Calculated properties

Q: What does PBEsol ΔSCF on HSE06 geometries give for an N atom (bonded to 1 Ge at 1.89 Å and 3 Ga at 1.91 to 1.98 Å; bonded to the added Ge; 1.6 Å into the GaN from the interface at the Ga face (0001) of GaN) at a Ga dangling bond (backed by three N) with Ge in place of the Ga (charge +1; spin moment 1 μB; 0.7 Å into the GaN from the interface at the Ga face (0001) of GaN) in a stack of GaN capped with SiO2 on its polar surfaces (remark: atoms' shifts narrowly missed their lab check; one small model of the interface)?
A: The initial-state part of the N 1s shift (relative to the mean line inside the GaN without the defect) is 0.46 eV and the final-state (screening) part of the N 1s shift (relative to the mean line inside the GaN without the defect) is -0.01 eV.

Q: What does r2SCAN on HSE06 geometries give for Al on Si's site next to Au on Si's site in diamond cubic Si (space group Fd-3m) (charge 0, spin 1, about C3v symmetry, nucleus: Si with 3 Si at 2.34 to 2.37 Å and 1 Al at 2.43 Å, 4.05 Å from the atom with the most spin, mean of 3 alike) (remark: the ground state is unsure; the isotropic part lacks core polarization)?
A: The isotropic ²⁹Si hyperfine coupling a is -10.0 MHz and the axial ²⁹Si hyperfine coupling b (A∥ = a + 2b) is -2.57 MHz.

Task: estimate the B2GP-PLYP-D3(BJ)//ωB97X-D3(BJ) result for the gas-phase dissociative electron attachment e⁻ + HfCl3(hmds) → HfCl3⁻ + hmds (hmds: bis(trimethylsilyl)amido) (remark: not checked against measurements).
Answer: thermochemical threshold energy at 0 K 3.97 eV

Task: estimate the PBEsol ΔSCF on r2SCAN+rVV10 geometries result for an F atom (in CF; bonded to C) of reacted CF3 (split into CF (on W) and 2 × F (on W)) on bare W(110) (coverage 0.88 per nm²) (remark: not checked against measurements; other products may be lower).
Answer: core-level F 1s binding-energy shift (relative to F bonded to H in gaseous HF, after adding the adsorbate-free surface's work function) -4.21 eV

Q: What does DFT (r2SCAN) give for a Ga atom (bonded to 4 O; 2.56 Å from the defect) at an O vacancy (charge +2; the missing O was bonded to 2 Ga and 1 Zn; nearest metals Zn at 2.1 Å, Ga at 2.4 Å, Ga at 2.6 Å, Ga at 2.9 Å and Ga at 3.2 Å) in amorphous ternary oxide containing gallium and zinc in a mole ratio of 5 to 1 (remark: not checked against measurements; a learned potential made the glass; without the cell's charged background, about 0.2 eV higher per unit of positive charge; with the core hole its sign may differ)?
A: The initial-state Ga 1s binding-energy shift (relative to its element's mean in the defect-free film) is 0.51 eV and the initial-state Ga 1s binding-energy shift (relative to the same atom without the defect) is 0.70 eV.

Q: What does DFT (r2SCAN) give for a free-standing 0.83 nm thick (101) film of Al3Zr (space group I4/mmm) (D023 structure, 17 atomic layers, both faces Al-terminated and cut 0.49 Å above the next Al layer) (remark: this method missed its lab check on elements' work functions)?
A: The work function is 4.67 eV.

Task: estimate the hybrid DFT (HSE06) result for Se on As's site next to interstitial H in zinc-blende GaAs (space group F-43m) (charge +1, spin 1/2, about C3v symmetry, nucleus: Ga with 1 H at 1.69 Å and 3 As at 2.42 Å, 3.45 Å from the atom with the most spin) (remark: this charge is never the stable one; the isotropic part lacks core polarization).
Answer: isotropic ⁶⁹Ga hyperfine coupling a 352 MHz and axial ⁶⁹Ga hyperfine coupling b (A∥ = a + 2b) 80.4 MHz

Task: estimate the rev-vdW-DF2 result for MoO2Br2(ads) → MoO2Br(ads) + Br(ads) on MoSi2(112) (tetragonal, Si termination, I precoverage 5.6 nm⁻²) (periodic surface cell of 1.24 square nanometres) (remark: the surface itself rearranges; the layer rearranges into a higher form than its reference, and a lower one may exist; the search may have missed a lower arrangement of the layer).
Answer: Mo-Br distance in the transition state (breaking bond) 3.36 Å, magnitude of the transition state's imaginary frequency (rigid slab) 41 cm-1, net Bader charge on the adsorbate in the transition state -2.51 e and zero-point correction to the forward barrier -0.01 eV

Q: What does DD-PBE0 on HSE06 geometries give for a pair made of a silicon antisite on the nitrogen site and silicon-site magnesium in beta-silicon nitride (charge -2, spin 1/2, on the N site with 3 Si at a mean 1.74 Å, about Cs symmetry, nucleus: Si with 4 N at 1.69 to 1.74 Å, 4.14 Å from the atom with the most spin, mean of 2 alike) (remark: the isotropic part lacks core polarization)?
A: The isotropic ²⁹Si hyperfine coupling a is -22.6 MHz and the axial ²⁹Si hyperfine coupling b (A∥ = a + 2b) is -1.78 MHz.

Q: What does rev-vdW-DF2 give for an ordered monolayer of the thiol C11H22S (R-SH → RS* + H*, R = undec-10-enyl, H* on a surface anion) on bare GaN(10-10) (2.43 molecules per nm², 2 per cell) (remark: this kind of calculation missed its lab check)?
A: The monolayer thickness (from the uncoated surface's top atom to the molecules', not counting H) is 8.1 Å.

Task: estimate the DD-PBE0 on HSE06 geometries result for Ga on In's site next to Zn on In's site in bixbyite In2O3 (space group Ia-3) (charge 0, spin 1/2, on the In site with 6 O at a mean 2.18 Å and the In site with 6 O at a mean 2.19 Å, about C1 symmetry, nucleus: Ga with 6 O at 1.97 to 2.12 Å, part of the defect, 2.12 Å from the atom with the most spin) (remark: a lower, rearranged state exists; the isotropic part lacks core polarization).
Answer: isotropic ⁶⁹Ga hyperfine coupling a -42.9 MHz and axial ⁶⁹Ga hyperfine coupling b (A∥ = a + 2b) 0.68 MHz

Q: What does r2SCAN with HSE06 band edges give for W on Al's site in rhombohedral LaAlO3 (space group R-3c) (with the pure elements as reservoirs) (remark: not checked against measurements)?
A: The formation energy with Fermi level in mid gap is 3.37 eV and the most stable charge with Fermi level in mid gap is 3 e.

Q: What does HSE06 + one-dimensional multiphonon theory give for a pair made of the hydrogen interstitial and aluminum-site gallium in alpha-alumina (space group R-3c) (overall spin moment 0 μB when the defect charge is -1, 1 μB when it is -2) (remark: from an extrapolated curve; such values missed their lab check badly, and real capture can be far faster)?
A: The direct multiphonon capture cross-section at 300 K (electron capture at charge -1) is 1.9e-20 cm², the direct multiphonon capture cross-section at 150 K (electron capture at charge -1) is 7.7e-23 cm², the direct multiphonon capture cross-section at 450 K (electron capture at charge -1) is 4.4e-19 cm², the direct multiphonon capture coefficient at 300 K (electron capture at charge -1) is 3.7e-13 cm³/s and the activation energy of the capture cross-section near 300 K (electron capture at charge -1) is 0.21 eV.

Task: estimate the RPBE ΔSCF on r2SCAN+rVV10 geometries result for an Al atom (in C2H6Al; bonded to 2 C, and to 2 Al of the surface) of the adsorbed product of the step AlHMe2 → AlMe2* + H* on bare Al(111) (coverage 0.91 per nm²) (remark: not checked against measurements; the product may have lower forms).
Answer: core-level Al 2p3/2 binding-energy shift (relative to Al bonded to H and 2 C in gaseous AlHMe2, after adding the adsorbate-free surface's work function) -3.40 eV

Q: What does harmonic transition-state theory on RPBE//rev-vdW-DF2 give for the reaction SiH2Cl2* → SiHCl2* + H* on Co/Si-terminated CoSi(100) precovered with 1.9 (EtCp) per nm² (periodic surface cell of 1.56 square nanometres)?
A: The log10 of the backward rate constant in s⁻¹ (300 °C, per site at unit coverages) is 9.9 and the log10 of the reaction probability per collision from the gas (300 °C, if the layer doesn't block it) is -1.7.

Q: What does TASK give for a single oxygen vacancy co-decorated with H and F near the amorphous HfO2/amorphous InGaZnO4 heterointerface (d_int = 5.7 Å (in a-HfO2, from interface #1)) (remark: one site in one model; one charge is only metastable; the same calculation in HSE06 missed its lab check)?
A: The transition level above valence band of amorphous InGaZnO4 (+2/0) is 3.07 eV.

Task: estimate the ωB97M-V/C-PCM//B3LYP-D4 result for the aqueous cleavage of the Si-O bond of Si(OH)2-O in the ring Si(OH)2O(SiH2O) (a cluster model of strained SiO2) by HF with HCl (3 further explicit waters, etchant at 1 mol/L, its parts already together, associative path) (remark: this method missed its lab check; no saddle was found, so a constrained structure stands in for it; in ωB97M-V/SMD it lies below a neighboring minimum, so is no barrier from that side).
Answer: Gibbs energy of the second transition state relative to the separated reactants (Si-O breaks and H transfer, 25 °C) -22.4 kJ/mol

Q: What does LC-ωPBE-D3(BJ)/SMD//B3LYP-D4 with no outer waters give for the aqueous conversion of [TeO(HO2)(OH)2]⁻ (seesaw, singlet, ligand bound by 1 O, protonated at O) to [TeO2(HO2)]⁻ (trigonal pyramidal, singlet, ligand bound by 1 O, protonated at O) (balanced by liquid water; ligand, in any protonation state: peroxide) (remark: not checked against measurements)?
A: The standard Gibbs energy change at 25 °C is 7.9 kJ/mol.

Q: What does hybrid DFT (HSE06) give for hafnium-site rhodium in ordered Hf0.5Zr0.5O2 (space group P-1) (alloy with an ordered atomic arrangement) (remark: this charge state isn't settled)?
A: The distance from the Rh atom to its nearest neighbour, O (charge +3) is 1.81 Å, the displacement of the Rh atom from the lattice site (charge +3) is 0.41 Å, the distance from the Rh atom to its nearest neighbour, O (charge +1) is 1.89 Å, the displacement of the Rh atom from the lattice site (charge +1) is 0.21 Å, the distance from the Rh atom to its nearest neighbour, O (charge 0) is 1.92 Å and the displacement of the Rh atom from the lattice site (charge 0) is 0.23 Å.

Task: estimate the DFT-PBEsol result for monoclinic (P21/c) HfO2 with Y on 9.38% of the cation sites and V on 9.38% of the cation sites (stress-free, one quasi-random Hf26Y3V3O64 cell) (remark: not checked against measurements).
Answer: energy relative to the polar Pca21 phase -30.6 meV per formula unit

Task: estimate the r2SCAN+rVV10//rev-vdW-DF2 result for the reaction Ru(C6H6)(tmm)* → Ru(tmm)* + C6H6* on Ru(0001) precovered with 7.5 CO per nm² (1.59 nm² cell, tmm: trimethylenemethane) (remark: the same calculation in rev-vdW-DF2 missed its lab check on clean surfaces' barriers; DFT didn't follow the whole path).
Answer: activation barrier from the adsorbed reactant 1.08 eV

Task: estimate the detailed balance with unit sticking on r2SCAN+rVV10//rev-vdW-DF2 result for vtms adsorbed on Al/Cu-terminated θ-CuAl2(101) (vtms: vinyltrimethylsilane, SiC5H12) (remark: the same calculation in rev-vdW-DF2 missed its lab check on binding energies).
Answer: log10 of the desorption rate constant in s⁻¹ (200 °C) 7.4, log10 of the desorption rate constant in s⁻¹ (300 °C) 9.3 and log10 of the desorption rate constant in s⁻¹ (400 °C) 10.5

Q: What does rev-vdW-DF2 give for an ordered monolayer of the amine C4H11N (R-NH2 → RNH2*, R = butyl) on bare TiC(100) surface (remark: this kind of calculation missed its lab check)?
A: The packing density with the lowest energy per molecule (out of 3.57, 4.29 and 5.36) is 3.57 molecules/nm².

Task: estimate the LAK with a full core hole on r2SCAN geometries result for an O atom (neighbours Zn at 1.92 Å (which has 4 O), In at 2.12 Å (6 O), Zn at 2.16 Å (5 O), In at 2.16 Å (5 O)) in amorphous In-Ga-Zn-O (In:Ga:Zn = 5:1:6) (no defects, quench #7, broadening = 1 eV, energy calibrated to expt. ZnO peak) (remark: not checked against measurements; a learned potential made the glass).
Answer: peak cross-section of the O K-edge absorption (1st of 3 peaks) 0.78 Mb, peak cross-section of the O K-edge absorption (2nd of 3 peaks) 0.77 Mb and peak cross-section of the O K-edge absorption (3rd of 3 peaks) 0.40 Mb

Q: What does binary-encounter-Bethe (BEB) theory on G0W0 levels//ωB97X-D3(BJ) give for gaseous AsH2(OiPr) (name: isopropoxyarsine) (remark: not checked against measurements)?
A: The total electron-impact ionization cross section at 100 eV is 14.6 Å², the total electron-impact ionization cross section at 200 eV is 11.5 Å², the total electron-impact ionization cross section at 500 eV is 6.70 Å² and the total electron-impact ionization cross section at 1000 eV is 4.05 Å².

Q: What does r2SCAN on r2SCAN+rVV10 geometries give for one Ar atom in amorphous ZrSiO4 (at one cell's bottleneck, in a ring of 5 Zr, 4 Si and 9 O atoms, centred 1.83 Å from the nearest atom of the undisturbed glass, closest contact Ar to O 2.57 Å) (remark: not checked against measurements; a learned potential made the glass; bonds of the glass change)?
A: The barrier to permeation (highest point of the easiest path through the glass, relative to the free gas) is 1.97 eV and the barrier to diffusion (highest point of the easiest path through the glass, relative to the lowest site) is 1.35 eV.

Q: What does binary-encounter-Bethe (BEB) theory on G0W0 levels//ωB97X-D3(BJ) give for gaseous TeH(iPr) (name: hydrido(isopropyl)tellurium) (remark: this method missed its lab check)?
A: The peak total electron-impact ionization cross section is 15.0 Å².

Task: estimate the TASK on r2SCAN+rVV10 geometries result for the short-circuited TaN(111)/Pca2_1-Hf0.5Zr0.5O2(001)/TaN(111) heterostructure with each electrode terminated by its Ta plane (8 cation planes thick, ordered alloy, rock-salt TaN strained to fit the film, abrupt single-domain model, polarization counted from cubic fluorite, with 1/2 O removed for each outermost cation at its top interface) (remark: not checked against measurements; an electrode reconstructed; such voltages were far off in lab checks, mostly with the wrong sign).
Answer: built-in voltage (top electron barrier minus bottom, at zero displacement field) -0.56 V

Task: estimate the RPBE on r2SCAN geometries result for substitutional Na on the W site in amorphous W39Si23N38 (averaged over sites) (remark: not checked against measurements; a learned potential made the glass; some hops differ from the host atom's; only 2 sites gave a value; sites were chosen for an easy hop of the host's atom).
Answer: binding energy to a neighbouring W vacancy (positive if they attract) -0.18 eV and activation energy of the vacancy hop relative to W's own (barrier difference less binding) -0.89 eV

Task: estimate the RPBE//rev-vdW-DF2 result for Ti(N(CH3)2)3Cp adsorbed on Si-terminated C54-TiSi2(111) precovered with 7.7 CH3 per nm² (periodic surface cell of 1.82 square nanometres) (remark: the same calculation in rev-vdW-DF2 missed its lab check on clean surfaces; it binds differently on the clean surface).
Answer: change in adsorption energy from the clean surface (positive if weaker) 0.12 eV

Task: estimate the PBE0-D3(BJ)/SMD//B3LYP-D4 result for the aqueous cleavage of the Si-O bond of SiF-O at a corner of the cube Si8O12, whose other corners bear H (a cluster model of SiO2) by H3PO4 (extra explicit waters: 3, etchant: 1 M, mechanism: associative) (remark: this method missed its lab check).
Answer: Gibbs energy barrier at 25 °C (largest rise from the reactants or any minimum reached first) 67.1 kJ/mol and log10 of the Eyring rate per bond in s⁻¹ (25 °C, 1 mol/L of etchant) 1.0

Q: What does DFT (r2SCAN) give for the recoil ejection of O from the surface of initially bare cubic TaN(100), then modified (added O: 10.4 per nm²) (O recoil perpendicular to and away from the surface, outermost site, 2 O–Ta surface bonds, cell area 0.77 nm², 0 K)?
A: The mean length of its O-Ta bonds to the surface (before the kick) is 1.96 Å, the Bader charge of the kicked O (before the kick) is -1.13 e and the mean Bader charge of the Ta bonded to it (before the kick) is 2.58 e.